Simulation summary

With EAM (force field), we obtain for NiAg7 (space group Cmmm, #65) a polycrystalline shear modulus in the Voigt-Reuss-Hill approximation of 35.50 GPa and a Hill Young's modulus E_H of 96.38 GPa.

Calculations on rock-salt GdS with MACE-MPA-0 (machine-learned potential) (remark: not the ground state) yield a polycrystalline shear modulus in the Voigt-Reuss-Hill approximation of 46.19 GPa, a Hill Young's modulus E_H of 115.8 GPa, a c11 of 190.5 GPa, a c12 of 22.23 GPa, a c44 of 30.19 GPa and a Hill-averaged Poisson ratio of 0.254.

Calculations on ScInO3 (space group R32) (R32 order with 88% unlike pairs) with PBEsol yield a polycrystalline shear modulus in the Voigt-Reuss-Hill approximation of 68.90 GPa, a Hill Young's modulus E_H of 182.9 GPa, a frequency of the highest optical mode at Γ in the computed cell of 630.0 1/cm and an E − E(R3c ordering) of 2.564 meV/atom.

With rVV10, we obtain for Mo2SeTe3 (space group P3m1, #156) a polycrystalline shear modulus in the Voigt-Reuss-Hill approximation of 27.41 GPa, a Hill Young's modulus E_H of 67.66 GPa, a c11 of 123.7 GPa, a c12 of 32.54 GPa and a c13 of 14.44 GPa.

Calculations on In2AlSb3 (space group P3m1, #156) with PBEsol yield a polycrystalline shear modulus in the Voigt-Reuss-Hill approximation of 22.97 GPa, a Hill Young's modulus E_H of 59.10 GPa, a c11 of 80.76 GPa, a c12 of 31.40 GPa, a c13 of 26.20 GPa and a c33 of 86.54 GPa.

With PET-MAD-S 1.6 (machine-learned potential), we obtain for Cs2CdPbH6 (space group Fm-3m, #225) a polycrystalline shear modulus in the Voigt-Reuss-Hill approximation of 19.27 GPa, a Hill Young's modulus E_H of 47.61 GPa, a c11 of 45.82 GPa, a c12 of 22.09 GPa, a c44 of 26.67 GPa and a Hill-averaged Poisson ratio of 0.235.

Calculations on Hf2Zr2NbN5 (space group R3m, #160) with SevenNet-0 (machine-learned potential) yield a polycrystalline shear modulus in the Voigt-Reuss-Hill approximation of 89.87 GPa, a Hill Young's modulus E_H of 243.4 GPa, a c11 of 394.8 GPa, a c12 of 214.2 GPa, a c13 of 234.8 GPa and a c33 of 352.5 GPa.

With r2SCAN, we obtain for IrO2 (space group Pa-3) a polycrystalline shear modulus in the Voigt-Reuss-Hill approximation of 157.0 GPa, a Hill Young's modulus E_H of 406.0 GPa, a c11 of 504.8 GPa, a c12 of 237.4 GPa, a c44 of 174.8 GPa and a Hill-averaged Poisson ratio of 0.293.